Computed values

HSE06 on r2SCAN geometries run on low-density a-InGaZnO4 (ρ = 5.24 g/cm³), Ga atom (with a share of the trapped electrons; neighbours O at 1.91, 1.92 and 1.94 Å; nearest metal Zn at 2.51 Å; 1.72 Å from the defect) at an O vacancy holding one H (charge -1; as H on metal; the missing O was bonded to 1 Ga and 2 Zn; nearest metals Zn at 1.6 Å, Ga at 1.7 Å, Zn at 2.1 Å, Zn at 2.8 Å and Zn at 3.7 Å) (remark: such values missed their lab check; a learned potential made the glass; it may ionize in a larger cell; metals trap two of the electrons, and in HSE06 such forms are almost never as stable as charge +1) finished: C_Q(⁷¹Ga) = -19.4 MHz, electric-field-gradient (EFG) asymmetry η = 0.63